Calculated properties

diamond cubic Si (Fd-3m), Ga on Si's site next to Sn on Si's site, charge 0, spin 1/2, about C3v symmetry, nucleus: Si with 4 Si at 2.35 to 2.36 Å, 3.87 Å from the atom with the most spin, mean of 3 alike / DD-PBE0 on HSE06 geometries (remark: probably depends on the cell's size) / spin density integrated over the atom's Voronoi cell: 0.025 electrons